DFT results

- amorphous InGaZnO4, Zn atom (bonded to 4 O; 3.48 Å from the defect) at an O vacancy holding one H (charge +1; as H on metal; the missing O was bonded to 3 In; nearest metals In at 2.0 Å, In at 2.1 Å, In at 2.3 Å, Zn at 3.1 Å and In at 3.1 Å): r2SCAN (remark: such values missed their lab check; a learned potential made the glass) ⁶⁷Zn quadrupole coupling constant (C_Q) 23.0 MHz, electric field gradient asymmetry parameter 0.73